Simulation summary

Compound  Space group  Case  Method  Remark  Result  measured
Ba2PdPH  P21/m  (010) surface plane, 8.8 Å film  N12-SX  -  electron affinity (EA) 1.15 eV  -
Hf2Ni2Si3  P21/m  arsenic incorporated on the silicon sublattice (As_Si) (3-fold site), 1 in 12  PBEsol  -  density of states N(E) averaged over approximately EF ± 0.4 eV 0.429 states/eV per atom  -
InGaBi2  -  slab model of the (110) surface, about 13 Å thick (on the ordered crystal's own axes), with P for the outermost Bi  PBEsol  doubtful  density of states N(E) averaged over approximately EF ± 0.2 eV 0.414 states/eV per atom  -
La3CoGa3Ge2  P-62m  (10-10) surface plane, 6.2 Å film  HSE06  doubtful  electron work function 2.97 eV  -
SrLa2SnO6  R-3  barium incorporated on the strontium sublattice (Ba_Sr), 1 in 4  PBE0  -  computed largest energy gap near the Fermi level 5.910 eV; computed gap between the highest occupied and lowest unoccupied levels 5.910 eV  -
Rh5Sn7  I4mm  neutral Sn-on-Rh antisite (10-fold site), 36-atom cell, Sn-rich  PET-OMAD-S (machine-learned potential)  -  defect formation enthalpy ΔHf 0.84 eV  -
Sr5Ca  Pmmn  (010) surface plane, 6.2 Å film  r2SCAN  -  electron work function 2.64 eV  -
Bi3SbSe6  P21/m  (010) surface plane, 6.1 Å film  HSE06  doubtful: the cells may differ in a second way, such as a distortion that only some of them made, so their differences needn't come from the stated change  computed direct band gap 1.643 eV  -
LiTaRuSi  F-43m  (110) surface plane, 10.6 Å film  r2SCAN+SOC  -  electron work function 3.59 eV  -
HfMoGe  Pnma  (100) surface plane, 13.9 Å film  rMS-RPBEl  doubtful: it includes the strain energy of another functional's geometry  specific surface energy 2.76 J/m^2  -
CuAl5  P-6m2  neutral aluminum vacancy (V_Al) (site 3 of 3), 24-atom cell  PBEsol  -  density of states N(E) averaged over approximately EF ± 0.4 eV 0.419 states/eV per atom  -
PuCoC2  Amm2  (010) surface plane, 4.5 Å film  r2SCAN+SOC  doubtful  net magnetization 1.16 Bohr magnetons per atom  -
PuCl3 (plutonium trichloride)  P63/m  -  MS0  -  largest atomic spin magnetic moment 5.031 μ_B  -
HfO2 (hafnium oxide)  P42/nmc  -  CAM-B3LYP  -  computed largest energy gap near the Fermi level 9.576 eV; computed gap between the highest occupied and lowest unoccupied levels 9.576 eV  HfO2 (monoclinic, P21/c): band gap 5.7 eV
Fe2CoNi3  P-3m1  -  EAM (force field)  -  average volume per atom 11.2 Å3/atom  -
Zr3Co8In  P3m1  iron incorporated on the cobalt sublattice (Fe_Co) (site 2 of 4), 1 in 24  PBEsol  -  substitution energy 0.12 eV  -
Ag3Cu2  I4/mmm  Au substituting for Cu, 1 in 10  HSE06  doubtful: it includes the strain energy of another functional's geometry  substitution energy -0.34 eV  -
Ca2TiIr3  P63/mmc  neutral titanium vacancy (V_Ti), 36-atom cell, from the pure elements  optB88-vdW  doubtful: it includes the strain energy of another functional's geometry  defect formation enthalpy ΔHf 3.23 eV  -
Co8Cu  I4/mmm  (001) surface plane, 3.5 Å film  SevenNet-l3i5 (machine-learned potential)  -  specific surface energy 1.81 J/m^2  -
InGa5P6  Pmm2  -  r2SCAN0  -  computed largest energy gap near the Fermi level 3.040 eV; computed gap between the highest occupied and lowest unoccupied levels 3.040 eV  -
Ca2CdI6  P-31m  -  r2SCAN+rVV10  doubtful  average electron effective mass 0.44 m₀  -
LaZnF5  C2/c  neutral La vacancy, 28-atom cell, from the pure elements  r2SCAN  -  defect formation enthalpy ΔHf 19.02 eV  -
La6Sb5Se  C2/m  K substituting for La (site 1 of 2), 1 in 18  HSE06  -  density of states N(E) averaged over approximately EF ± 0.4 eV 0.129 states/eV per atom  -
MnRh2Ga4  P4/mmm  neutral rhodium-on-gallium antisite (Rh_Ga), 28-atom cell  PBEsol  doubtful  total magnetization of the cell 0.939 μ_B  -
Ba3MnSb2O6  P-3m1  (10-10) surface, 10.0 Å film  PBEsol  -  VBM depth below vacuum 2.86 eV  -
TaW2S4Se2  Cm  sheet, 2 layers  r2SCAN  -  density of states N(E) averaged over approximately EF ± 0.2 eV 0.331 states/eV per atom  -
Sn3Ge2Se10  C2/m  -  rVV10  -  average volume per atom 25.6 Å3/atom  -
Pt2Ni  I4/mmm  (001) surface plane, 16.5 Å film  PET-OMat-S (machine-learned potential)  -  specific surface energy 1.82 J/m^2  -
MnPt5  C2/m  -  OFR2  not the ground state; doubtful: it includes the strain energy of another functional's geometry  ΔHf -0.22 eV atom⁻¹  -
ScIn3Al4N8  P3m1  gallium incorporated on the indium sublattice (Ga_In) (site 3 of 3), 1 in 9  HSE06  doubtful: it includes the strain energy of another functional's geometry  substitution energy -1.73 eV  -
MnNi2  I41/amd  (001) surface, 5.4 Å film  MEAM (force field)  -  specific surface energy 1.79 J/m^2  -
RbNiBr3 (rubidium nickel tribromide)  P63/mmc  (10-10) surface plane, 12.5 Å film  WC  not the ground state  largest atomic spin magnetic moment 1.376 μ_B  -